compound & case & functional & remark & Si-H bond distance [Å] & shortest Si–Si bond [Å] & max. Si-Si bond distance [Å] & length of the Si-C bond to the adsorbed species [Å] \\
\hline
Si(100)-(2×1) with every dimer capped by one OH and one H, the OH groups aligned on one side of the row & surface Si atom (bonded to H and 2 Si, and to C of the adsorbate; 1.4 Å below the adsorbate-free surface's top heavy atom) beside reacted NiCp2 (inserted into a surface Si-Si bond), 0.85 nm⁻² coverage & r2SCAN+rVV10 & the surface is metastable, as it has a lower form; other products may be lower & 1.50 & 2.34 & 2.35 & 1.92 \\